Simulation summary

compound & symmetry & case & functional & remark & result \\
\hline
Ge2Si & I-4m2 & -2% biaxial strain in the (110) plane & LDA & - & strain-induced change in total energy 8.293 meV per atom; half-trace of the in-plane stress tensor (compression negative) -3.154 GPa \\
La$_2$Mn$_3$AuSi$_4$ & P$\bar{4}$m2 & - & r²SCAN & doubtful & E$_f$ -0.65 eV/atom \\
cadmium hafnate & Cm & - & GGA-PBE & - & m$_h$* (harmonic average over directions) 1.440 m₀ \\
Sc$_3$Si$_2$N$_3$O$_4$ & I$\bar{4}$m2 & at a pressure of 2.5 GPa & LDA & - & calculated direct band gap 2.180 eV \\
As$_2$Sb$_2$SeTe$_5$ & Pm & - & GGA-PBEsol & doubtful: it includes the strain energy of another functional's geometry & E$_f$ -0.04 eV/atom \\
NbZr2O6 & P-3m1 & +1.2% biaxial strain in the (0001) plane & LAK & doubtful: the average over energy may be far from the value at the Fermi level itself, and can even change the other way & N(E) within ~0.2 eV of E$_F$ 0.702 states/eV per atom \\
CoFePt2Ni4 & Pmmm & +1.6% biaxial strain in the (001) plane & LDA & - & N(E) within ~0.2 eV of E$_F$ 1.339 states/eV per atom; spin polarization near the Fermi level -60.82 %; maximum site-projected spin moment 2.713 Bohr magnetons; strain-induced change in total energy 5.272 meV per atom; half-trace of the in-plane stress tensor (compression negative) 4.761 GPa \\
Y$_2$ScAlO$_6$ & P4/mmm & - & SevenNet-0 (machine-learned potential) & - & volume 11.6 Å³/atom \\